{"formula": "Rb2ScAgBr6", "sg": "Fm-3m", "case": "+4.5% biaxial strain in the (111) plane", "xc": "DFT (PBE)", "electron effective mass m* [m0]": 0.54}
{"formula": "β-GaN", "xc": "TASK", "calculated lowest direct bandgap [eV]": 2.925, "experimental value": "band gap 3.23 eV (zincblende, direct, modulated photoreflectance)"}